DFT results

TaN/diamond(110) was studied in r2SCAN with HSE06 band edges (remark: this method failed its lab check), where its barrier height ΦBn equals 4.03 eV and its barrier height ΦBp equals 1.27 eV. Within r2SCAN with HSE06 band edges, ZrGa2/diamond(111) (remark: this method failed its lab check) is found to have a barrier height ΦBn of 3.98 eV and a barrier height ΦBp of 1.32 eV. Zn/CdSe(10-10) was studied in r2SCAN with HSE06 band edges (remark: this method failed a lab check: a barrier's change between two contacts on one III–V crystal; this method failed a lab check: a barrier's change between two nitrides or other such compounds on Si or Ge), where its barrier height ΦBn equals -0.12 eV and its barrier height ΦBp equals 1.53 eV. Within r2SCAN with HSE06 band edges, GdSi2/Si(110), with segregated Sb (remark: this method failed its lab check; 4f levels left out) is found to have a barrier height ΦBn of 0.74 eV and a barrier height ΦBp of 0.38 eV. Within r2SCAN+rVV10 with HSE06 band edges, the Co(0001)–1L SnO interface (remark: this method failed a lab check: a barrier's change between two contacts, against spectra) is found to have a barrier height ΦBn of 1.562 eV and a barrier height ΦBp of 2.426 eV. Within r2SCAN+rVV10 with HSE06 band edges, Sb(0001) on a BaF2(111) substrate is found to have a barrier height ΦBn of 4.20 eV. Within r2SCAN+rVV10 with HSE06 band edges, an orthorhombic AuSn4(010) contact to PbFCl-type NdOCl(001) (remark: this method failed a lab check: a barrier's change between two metals on one substrate; 4f levels left out) is found to have a barrier height ΦBn of 1.98 eV and a barrier height ΦBp of 3.96 eV. Nb3Ga on Si(001) was studied in r2SCAN with HSE06 band edges (remark: this method failed its lab check), where its barrier height ΦBn equals 0.30 eV and its barrier height ΦBp equals 0.82 eV. Within r2SCAN+rVV10 with HSE06 band edges, Cu(111) on a LiF(110) substrate is found to have a barrier height ΦBn of 5.95 eV. Within r2SCAN+rVV10 with HSE06 band edges, Pt3Sn(111) on a rutile-type GeO2(101) substrate is found to have a barrier height ΦBn of 0.98 eV. NiSi(100)/Si(111) contact with B dopant atoms on interfacial Si sites (areal density 1.3 × 10¹⁴ cm⁻²) was studied in r2SCAN (remark: a nearly equal site gives another shift; an idealized interface; this method failed its lab check), where its n-type SBH equals 0.36 eV and its hole Schottky barrier height equals 0.41 eV. Within r2SCAN+rVV10 with HSE06 band edges, a L12 CuAu3(100) contact to cubic Y3Al5O12(100) (remark: this method failed a lab check: a barrier's change between two metals on one substrate) is found to have a barrier height ΦBn of 2.55 eV and a barrier height ΦBp of 3.69 eV.